Simulation summary

[PBE] Ta4AlGe (space group F222): D_calc = 13.30 g/cc, energy relative to competing phases = 48 meV atom⁻¹, E_coh = 6.86 eV atom⁻¹, density of states at the Fermi level = 0.69 per eV per atom
[r2SCAN] ZrPd2 (space group I4/mmm): compression modulus = 162 GPa
[PBE] CuMn2B3O12 (space group C2): ΔEf = -1.60 eV atom⁻¹
[HSEsol] RbCdSb (space group P6_3/mmc): calculated electronic band gap = 0.72 eV
[PBE] CsPbAlO4 (space group I-4): average volume per atom = 21.6 Å³/atom
[PBE] Cs5GdO4 (space group R3): D_calc = 4.82 g/cc, energy relative to competing phases = 6 meV atom⁻¹, E_coh = 3.59 eV atom⁻¹
[HSE06] Li4TeO5 (space group P-1): ΔEf = -1.79 eV atom⁻¹
[a test of r2SCAN+U's magnetic order (no splitting calculated)] tavorite-type Fe(SO4)(OH): mean AM spin splitting at the HSE06 level = 0.000 eV
[PBE] Lu2O3 (space group C2/m): ΔEf = -3.37 eV atom⁻¹; vs lab value: Lu2O3 (cubic, Ia-3): formation enthalpy -1878.2 kJ/mol (298 K)
[PBE] ScCuSn (space group F-43m): average volume per atom = 20.2 Å³/atom
[HSE06] high-temperature Ru2Ge3: calculated electronic band gap = 0.78 eV; vs lab value: band gap 0.34 eV (tetragonal (high-temperature), high-temperature phase, from resistivity, resistivity vs temperature)
[r2SCAN] CuFeGaO4 (space group C2/c): maximum local magnetic moment = 3.88 μB, magnetization = 0.00 T, lowest energy among non-FM spin configurations, referenced to FM = -2.7 meV per magnetic atom
[r2SCAN] LiSn2As2 (space group R-3m): D_calc = 5.51 g/cc, energy relative to competing phases = -16 meV atom⁻¹, E_coh = 3.06 eV atom⁻¹, density of states at the Fermi level = 0.32 per eV per atom
[r2SCAN+rVV10] CoB2O3F2 (space group Cmc2_1): average volume per atom = 9.6 Å³/atom
[r2SCAN] MnCoGe (space group P63mc) (remark: the magnetic order is undecided): net magnetization = 0.00 μB per atom; vs lab value: MnCoGe (TiNiSi type, Pnma): saturation moment per atom 1.38 μB (approximate)
[PBE] Ti2SiO6 (space group I4/mmm): average volume per atom = 9.0 Å³/atom
[r2SCAN+rVV10] RaPtF6 (space group R-3): average volume per atom = 14.6 Å³/atom
[r2SCAN+rVV10] chalcopyrite AgGaSe2: ΔEf = -0.52 eV atom⁻¹; vs lab value: formation enthalpy -239.4 kJ/mol (298 K, EMF)
[HSE06] LiYPdSn (space group F-43m): average volume per atom = 18.8 Å³/atom
[HSE06] KIO4 (space group I41/a): calculated Eg^dir = 4.43 eV
[r2SCAN+U] Rb2Fe(SO4)F2 (space group P2_1): ΔEf = -2.21 eV atom⁻¹
[HSE06] NaPH2 (space group Fddd): calculated Eg^dir = 3.46 eV
[r2SCAN] SrFeP (space group P6_3/mmc): net magnetization = 0.00 μB per atom
[r2SCAN+U fit to orders, Monte Carlo] MgNi2O4 (space group Imma), transition: Néel: Néel temperature from energy mapping = 293 K
[r2SCAN+U+rVV10] FeMoI5 (space group C2/m): D_calc = 4.92 g/cc
[r2SCAN+U] FeF3 (space group I4/mmm): net magnetization = 0.00 μB per atom
[r2SCAN+U] MnUF6 (space group Fm-3m): ΔEf = -3.59 eV atom⁻¹
[r2SCAN+U] SrFeAlO4 (space group P6_3): D_calc = 3.77 g/cc, energy relative to competing phases = 102 meV atom⁻¹
[r2SCAN+rVV10] Rb2YBiS4 (space group P2/m): net magnetization = 0.00 μB per atom
[r2SCAN+D4] Nb3Br7 (space group I4/mmm): average volume per atom = 28.9 Å³/atom
[r2SCAN] FeGa2 (space group P4_2/mmc): maximum local magnetic moment = 2.56 μB, magnetization = 0.03 T, abs((N_↑ − N_↓)/(N_↑ + N_↓)) at EF = 71 %, lowest energy among non-FM spin configurations, referenced to FM = -166.3 meV per magnetic atom
[r2SCAN] HfRh6B3 (space group P63mc): net magnetization = 0.00 μB per atom